Simulation summary

| crystal | space group | system | lab value | functional | result |
|---|---|---|---|---|---|
| monoclinic Cd6Hg2MgZnTe10 | Pm | +2% biaxial strain in the (001) plane | - | PET-MAD-S 1.6 (machine-learned potential) | atomic volume 35 A^3/atom |
| orthorhombic TaSbO5 | Amm2 | - | - | GW (G₀W₀@PBE) | computed minimum vertical band gap 3.549 eV |
| tetragonal RbLi2SrSe4 | I4mm | - | - | PET-OMat-S (machine-learned potential) | G_VRH 15.60 GPa; modulus of elasticity (Hill average) 40.18 GPa; elastic stiffness constant C11 69.01 GPa; elastic stiffness constant C12 25.14 GPa; elastic stiffness constant C13 15.82 GPa; elastic stiffness constant C33 43.05 GPa |
| TiO2(B) | C2/m | +2.4% biaxial strain in the (010) plane | unstrained TiO2 (anatase, I41/amd): electron mass 1 m_e (single crystal) | PBEsol | effective mass of electrons 1.89 m₀ |